r2SCAN meta-GGA run on Ca4LaMg5 (P4/mmm) finished: electronic DOS at the Fermi energy = 0.80 per eV per atom
r2SCAN meta-GGA run on CaPdIn4 (Pmma, no. 51) finished: electronic DOS at the Fermi energy = 0.35 per eV per atom
r2SCAN meta-GGA run on Cu6AlGe (Pmm2) finished: electronic DOS at the Fermi energy = 0.28 per eV per atom
r2SCAN meta-GGA run on Hf2NbVGe2 (Immm, no. 71) finished: electronic DOS at the Fermi energy = 0.42 per eV per atom
r2SCAN meta-GGA run on NiRh2Ir9 (P4/mmm, no. 123) finished: electronic DOS at the Fermi energy = 1.00 per eV per atom
r2SCAN meta-GGA run on Zr5Ru6Al (Immm, no. 71) finished: electronic DOS at the Fermi energy = 0.21 per eV per atom
r2SCAN meta-GGA run on Zr3Ni5 (Cmcm) finished: electronic DOS at the Fermi energy = 0.68 per eV per atom
r2SCAN meta-GGA run on LiVTe2 (C2/m, no. 12) finished: electronic DOS at the Fermi energy = 0.31 per eV per atom
r2SCAN meta-GGA run on Mg2ZrZn (P4mm, no. 99) finished: electronic DOS at the Fermi energy = 0.49 per eV per atom
r2SCAN meta-GGA run on La4RuZn (F-43m) finished: electronic DOS at the Fermi energy = 1.00 per eV per atom
r2SCAN meta-GGA run on MgPt6Sn (P4/mmm) finished: electronic DOS at the Fermi energy = 0.74 per eV per atom
r2SCAN meta-GGA run on Hf3Cu4Sn2 (P-62m, no. 189) finished: electronic DOS at the Fermi energy = 0.35 per eV per atom
r2SCAN meta-GGA run on Nb4SnGeB2 (P-6m2, no. 187) finished: electronic DOS at the Fermi energy = 0.53 per eV per atom
r2SCAN meta-GGA run on Ba2Zn3Ge5 (Ibam, no. 72) finished: electronic DOS at the Fermi energy = 0.28 per eV per atom
r2SCAN meta-GGA run on ScTi2AlC (P4/mmm, no. 123) finished: electronic DOS at the Fermi energy = 0.55 per eV per atom
r2SCAN meta-GGA run on Ca2RhPt4Ge3 (P-4m2, no. 115) finished: electronic DOS at the Fermi energy = 0.53 per eV per atom
r2SCAN meta-GGA run on Pd8Au3 (C2/m, no. 12) finished: electronic DOS at the Fermi energy = 1.19 per eV per atom
r2SCAN meta-GGA run on MnFeAs4 (P2/m, no. 10) finished: electronic DOS at the Fermi energy = 0.088 per eV per atom
r2SCAN meta-GGA run on Pt7Al3 (C2/m, no. 12) finished: electronic DOS at the Fermi energy = 0.37 per eV per atom
r2SCAN meta-GGA run on Ti2Cu2Ga3 (Cmcm, no. 63) finished: electronic DOS at the Fermi energy = 0.42 per eV per atom
r2SCAN meta-GGA run on SrMg9Ir2 (I41/amd, no. 141) finished: electronic DOS at the Fermi energy = 0.41 per eV per atom
r2SCAN meta-GGA run on CaBiIrO6 (P-31c, no. 163) finished: electronic DOS at the Fermi energy = 0.28 per eV per atom
r2SCAN meta-GGA run on TaVMo3 (Cmcm, no. 63) finished: electronic DOS at the Fermi energy = 0.53 per eV per atom
r2SCAN+rVV10 run on Ca3YbSb3 (Cc, no. 9) finished: electronic DOS at the Fermi energy = 0.76 per eV per atom
r2SCAN meta-GGA run on Y6C2PS3 (C2/m, no. 12) finished: electronic DOS at the Fermi energy = 0.16 per eV per atom
r2SCAN meta-GGA run on Ba2LaPtO6 (Fm-3m, no. 225) finished: electronic DOS at the Fermi energy = 0.49 per eV per atom
r2SCAN+U run on Ag3MnF8 (R-3) finished: electronic DOS at the Fermi energy = 0.41 per eV per atom
r2SCAN meta-GGA run on La2PdSn2 (C2/m, no. 12) finished: electronic DOS at the Fermi energy = 0.53 per eV per atom
r2SCAN meta-GGA run on LaPdAg (Pnma, no. 62) finished: electronic DOS at the Fermi energy = 0.48 per eV per atom
r2SCAN meta-GGA run on HfNi7 (Fm-3m) finished: electronic DOS at the Fermi energy = 0.93 per eV per atom
r2SCAN meta-GGA run on Mg3HfNi4 (P4/mmm, no. 123) finished: electronic DOS at the Fermi energy = 0.42 per eV per atom
r2SCAN meta-GGA run on Zr6CON (P42nm, no. 102) finished: electronic DOS at the Fermi energy = 0.47 per eV per atom